Simulation summary

According to rev-vdW-DF2//r2SCAN+rVV10, the reaction Br(g) → Br(surface) on initially bare Mo(211), after adsorbing 16.5 Br per nm² (0.97 nm² cell) (remark: r2SCAN+rVV10 missed its lab check; a rebuilt layer, which a real surface needn't reach; r2SCAN+rVV10's magnetism here may be an artefact) has an average reaction energy from zero to this coverage of -2.74 eV.
According to LAK on r2SCAN geometries, a Zn atom (neighbours O at 1.95, 1.99 and 2.07 Å; H at 1.62 Å; nearest metal Zn at 2.74 Å; 1.62 Å from the defect) at an O vacancy with one H 3.2 Å away (charge -1; as H on metal; the missing O was bonded to 4 Zn; the metals nearest to the vacant site are Zn at 1.5 Å, Zn at 1.6 Å, Zn at 2.0 Å, Zn at 2.7 Å and Zn at 3.2 Å) in amorphous In-Zn oxide (In:Zn = 1:3) (remark: such values missed their lab check; a learned potential made the glass; it may ionize in a larger cell; metals trap two of the electrons, and in HSE06 such forms are almost never as stable as charge +1; the sign means little, as η is near 1) has a C_Q (e²qQ/h) of ⁶⁷Zn of 11.9 MHz and an electric field gradient asymmetry parameter of 0.95.
According to DD-r2SCAN, Au on Si's site in α-quartz SiO2 [P3221] (in its lowest form at each charge) (remark: not checked against measurements) has an acceptor level (0/-) above E$_{v}$ of 3.59 eV.
At the r2SCAN+rVV10//rev-vdW-DF2 level, the reaction Ir(EtCp)(chd)* + O* → Ir(cyclo[CH2CHCHCHCHCH])(EtCp)* + OH* on Ir(111) precovered with 5.0 O per nm² (1.61 nm² cell, chd: 1,3-cyclohexadiene) (remark: the same calculation in rev-vdW-DF2 missed its lab check on clean surfaces' barriers; an adsorbed state may be short-lived) shows an activation barrier with respect to the separately adsorbed reactants of 1.28 eV.
At the r2SCAN+rVV10//rev-vdW-DF2 level, the reaction AlF* + H* → Al* + HF* on Rh(100) (remark: the same calculation in rev-vdW-DF2 missed its lab check; no saddle was found on the path; the top lies below the separated reactants or products) shows an activation energy along the proposed path, from separately adsorbed reactants of 2.25 eV.
At the r²SCAN level, an O atom (neighbours Ga at 1.84 Å (which has 4 O), Ga at 1.95 Å (3 O), Zn at 2.03 Å (4 O), Zn at 2.38 Å (5 O); 3.26 Å from the defect) at an O vacancy (charge 0; the missing O was bonded to 2 Ga and 1 Zn; nearest metals Ga at 1.5 Å, Ga at 1.5 Å, Zn at 2.3 Å, Ga at 2.9 Å and Ga at 3.3 Å) in amorphous Ga-Zn-O with Ga:Zn = 2:1 (remark: such values missed their lab check; a learned potential made the glass) shows a ¹⁷O quadrupolar coupling constant C_Q of -3.68 MHz and an electric field gradient asymmetry parameter of 0.81.
At the r2SCAN+rVV10 level, a parallel bilayer of CdI2-type CaBr2 sliding from AbC AbC to AbC BcA stacking (stacking listed bottom to top, anions in uppercase) shows a fixed lattice constant (a = a$_{monolayer}$) of 4.223 Å.
According to r²SCAN, tetragonal (P42/nmc) ZrO2 with Sc on 3.12% of the cation sites and Cl on 1.56% of the anion sites (stress-free, one quasi-random Zr31ScO63Cl cell) (remark: the same calculation in r2SCAN+rVV10 missed its lab check; the tetragonal cell has distorted in this method) has a relative energy with respect to the ferroelectric Pca2_1 phase of 36.1 meV per formula unit.
According to r2SCAN+rVV10, a gain peak (mostly the O-H stretch of weakly hydrogen-bonded OH bonded to two Al) in the infrared difference spectrum (after less before, reacting groups only, field normal to the surface, 20 cm-1 line width) of the step O-H* + SiPh(OMe)3 → O-SiPh(OMe)2* + MeOH on hydroxylated α-Al2O3(0001), with 15.3 bridging OH per nm² (1.4 nm² cell) (remark: such values missed their lab check in r2SCAN+rVV10; the product may have lower forms) has a harmonic vibrational frequency of 3792 cm-1.
According to HSE06 ΔSCF on r2SCAN geometries, the O$_{C}$-N$_{C}$ complex in 4H-silicon carbide (4H polytype, charge -1, on the C site with 4 Si at 1.89 Å and the C site with 4 Si at 1.88 to 1.90 Å, atom: O with 2 Si at 1.64 to 1.66 Å, part of the defect) (remark: such values missed their lab check) has a ΔE$_{B}$(O 1s) relative to O_C (q = +2) of -3.77 eV.
At the PBEsol level, the band of the rock of CH3 bonded to Si (mixed with the wag of SiH2 bonded to C and Si; 2 modes per cell) at the reacting site after the step SiH3CH3(g) → SiH2CH3* + H* (at the two atoms of one dimer (bare Si and bare Si)) on clean Si$_{0.25}$Ge$_{0.75}$(001)-2×1 (cell area 2.5 nm²) (remark: not checked against measurements; the product may have lower forms) shows an out-of-plane IR intensity per cell of 97 km/mol.
At the HSE06 level, interstitial O near the interface of amorphous HfO2 on amorphous Al2O3 (3.2 Å into the amorphous HfO2 from interface 2, bonded to 1 Al + 1 Hf + 1 O at charge +2, bonded to 1 Al + 2 Hf at charge -2) (remark: one site in one model; a metastable level; its depth differs with its charge; this method missed its lab check; includes rebonding) shows a charge transition level above the a-HfO$_{2}$ VBM for -1 → -2, at the fixed geometry of the initial charge state of 3.65 eV, a structural relaxation energy after vertical charging, q = -1 to q = -2 of 2.33 eV and a mass-weighted displacement ΔQ between charge states -1 and -2 of 18.9 amu^½ Å.